(101) surface of α-cristobalite SiO2 with 4.9 Q³ silanols/nm², band of the Si-O stretch of OH bonded to Hf and Si (mixed with the torsion of OH bonded to Si; 2 modes per cell) at the reacting site after the step O-HfCl3* + H2O → O-HfCl2(OH)* + HCl (earlier: HfCl4 binds at O-H and loses Cl as HCl), A_cell = 1.6 nm² by r²SCAN+rVV10 (remark: not checked against measurements; the product may have lower forms) => infrared intensity (per cell, field normal to the surface) 43 km/mol